Formula & Space group & Functional & Result \\
\hline
Rh$_{5}$Ti$_{3}$ & Pbam & DFT-LDA & DOS within ~0.4 eV of E$_{F}$ 0.523 states/eV per atom \\
Al$_{3}$CuNiRu$_{3}$ & Amm2 & DFT (PBE) & formation energy from the elements -0.41 eV atom⁻¹ \\